Simulation summary

| crystal | symmetry | system | functional | remark | result |
|---|---|---|---|---|---|
| BTe | R$\bar{3}$m | - | rev-vdW-DF2 | - | theoretical band gap 1.20 eV |
| Pt$_6$SiGe$_3$ | C2/m | under uniaxial strain of -0.8% in the [100] direction | HSE | - | density of states within about 0.2 eV of the Fermi level 0.296 states/eV per atom; energy relative to the unstrained cell 0.394 meV/atom; uniaxial stress, positive in tension -1.079 GPa |
| scandium niobate | Cmc2$_1$ | +2.4% (001) biaxial strain | HSEsol | - | volume 12.8 Å³/atom |
| RbIrTe2 | P63/mmc | - | MACE-MPA-0+D3(BJ) (machine-learned potential) | - | volume 28.7 Å³/atom |
| Ba3SrSn2S8 | C2 | - | HISS | - | hole mass (harmonic mean over directions) 0.740 m_e; energy of mixing from Sr2SnS4 and Ba2SnS4 in the Ama2 structure -1.658 meV/atom |
| MgZn$_5$S$_2$Te$_4$ | P3m1 | - | r²SCAN | without LO-TO splitting | highest zone-center phonon 323 cm-1 |
| Ga2AlN2Sb | Cm | - | GGA-PBEsol | without LO-TO splitting | highest zone-center phonon 708 cm-1 |
| Ti3Sn2S5Se5 | P3m1 | on the lattice of Hf3Sn2S5Se5 | r2SCAN+D3(BJ) | - | lowest optical phonon at the zone centre (negative if imaginary) -66.51 cm⁻¹ |